crystal & symmetry & method & incompressibility [GPa] \\
\hline
tetragonal GaCoSc$_{2}$C & P4/mmm, no. 123 & r²SCAN & 120 \\